| crystal | space group | case | method | ¹³C hyperfine A-tensor eigenvalue closest to zero [MHz] | principal ¹³C hyperfine coupling constant of intermediate magnitude [MHz] | largest-magnitude principal value of the ¹³C hyperfine tensor [MHz] | core spin-polarisation contribution to the ¹³C Fermi contact term [MHz] |
|---|---|---|---|---|---|---|---|
| 4H-silicon carbide | P6_3mc, No. 186 | Mg_Si–P_C, 4H polytype, charge +1, spin 1, on the quasi-cubic site of C and the quasi-cubic site of Si, about Cs symmetry, nucleus: C with 4 Si at 1.87 to 1.90 Å, 2.84 Å from the atom with the most spin, mean of 2 alike | hybrid DFT (HSE06) | 2.68 | 2.87 | 15.4 | -4.62 |